{"compound": "gallium mononitride", "system": "F at an interstitial site, charge -1, C3v symmetry", "method": "PBEsol at r2SCAN's lattice", "remark": "further local modes may be missing", "average F–Ga bond length over 3 bonds to the defect F [Å]": 1.990}